## Pd6ZnSi (space group I4/mmm), (100) surface, 4.0 Å film
rev-vdW-DF2 results
remark: doubtful
density of states within about 0.2 eV of the Fermi level: 0.573 states/eV per atom

## CoPtNi3Al3(110) surface (space group P4mm, No. 99), 6.0 Å thick layer
DFT-HSE06 results
remark: doubtful: it includes the strain energy of another functional's geometry
surface energy: 2.00 J/m2